{"formula": "Q³ α-cristobalite SiO2(101) surface (4.9 SiOH nm⁻²)", "case": "band of the Hf-Cl stretch of Cl bonded to Hf (mixed with the Hf-O stretch of OH bonded to Hf and Sn; one mode per cell) at the reacting site after the step Sn-O-H* + HfCl4 → Sn-O-HfCl3* + HCl (earlier: SnCl4 binds at O-H and loses Cl as HCl, then H2O replaces the grafted group's Cl with OH, releasing HCl (three times)), 1.6 nm² cell", "xc": "rev-vdW-DF2", "remark": "such values missed their lab check in r2SCAN+rVV10; the product may have lower forms; less sure, as it couples to atoms that were held", "harmonic frequency [1/cm]": 380}